trigonal bismuth sulfochloride (No. 156) | r²SCAN+D4 | net spin moment: 0.00 μB/atom
cubic ScNiSr2O6 (No. 225) | r²SCAN+U | ΔH_f: -2.50 eV atom⁻¹
tetragonal Ga4FeN5 (No. 119) | r²SCAN+rVV10 | maximum local magnetic moment: 3.38 μ_B | μ_0M_s: 0.00 T | energy of the lowest non-ferromagnetic order relative to the ferromagnetic state: -568 meV per magnetic atom
monoclinic AuRbBr3 (No. 12) | r²SCAN+rVV10 | calculated density: 5.32 g/cm3 | E_hull (compound itself excluded from the hull): -8 meV per atom | atomisation energy per atom: 2.76 eV atom⁻¹
tetragonal TaPb2TlSe5 (No. 140) | r2SCAN | net spin moment: 0.00 μB/atom
alpha-alumina (No. 167) | r²SCAN+rVV10 | calculated density: 4.00 g/cm3 | atomisation energy per atom: 6.58 eV atom⁻¹ [experimental value: density 3.98 g/cm³ (ceramic, sintered), cohesive energy 731 kcal/mol (corundum)]
orthorhombic FeCdOCl3 (No. 63) | r²SCAN+U | mean atomic volume: 20.4 Å^3/atom
rhombohedral rhenium(III) oxide (No. 167) | PBE | ΔH_f: -0.88 eV atom⁻¹ [experimental value: Re2O3 (phase not stated): formation enthalpy -500 kJ/mol (298 K, precipitated)]